First-principles data

## AlN (10-10) face with all top aluminum sites singly occupied by NH₂ and all top nitrogen sites singly occupied by hydrogen, W atom (in F5W; bonded to 5 F, and to 2 N of the surface) of reacted WF6 (split into F5H2NW (with NH2 from the slab, on N) and F (on Al)), surface coverage 1.08 nm⁻²
PBEsol ΔSCF on r2SCAN+rVV10 geometries results
remark: not checked against measurements; other products may be lower; less sure, as electrons probably drifted into a level that the hole pulls down; less sure for a transition metal in a compound
W 4f7/2 binding energy shift relative to W bonded to 6 F in gas-phase WF₆: -4.93 eV

## bare Al(111), W atom (in Cl4W; bonded to 4 Cl, and to 4 Al of the surface) of the adsorbed product of the step WCl5 → WCl4* + Cl*, coverage 0.91 per nm²
RPBE ΔSCF on r2SCAN+rVV10 geometries results
remark: not checked against measurements; the product may have lower forms; about the mean of a spin-split line; less sure for a transition metal in a compound
XPS chemical shift of W 4f7/2 vs. W bonded to 6 F in WF₆(g) (adsorbate-free surface work function added): -9.65 eV